DFT results

| Crystal | Space group | Method | Result | measured |
|---|---|---|---|---|
| Rb2TaSbO6 | Fm-3m | DFT (r2SCAN) | density ρ 7.27 g/cm3; energy above the convex hull of competing phases 58 meV/atom; atomization energy per atom 5.14 eV per atom | - |
| palladium monoselenide | P4_2/m, tetragonal | DFT (r2SCAN) | density ρ 7.68 g/cm3; energy above the convex hull of competing phases -22 meV/atom; atomization energy per atom 3.70 eV per atom; electronic DOS g(EF) 0.05 per eV per atom | density = 7.8 g/cm³ |
| cesium heptafluoroxenate(VI) | P2_13, cubic | DFT (r2SCAN) | density ρ 4.27 g/cm3; energy above the convex hull of competing phases -125 meV/atom; atomization energy per atom 2.07 eV per atom | - |
| laitakarite (Bi4Se3) | - | r²SCAN+rVV10 | density ρ 8.30 g/cm3; energy above the convex hull of competing phases 5 meV/atom; atomization energy per atom 2.92 eV per atom; electronic DOS g(EF) 0.04 per eV per atom | - |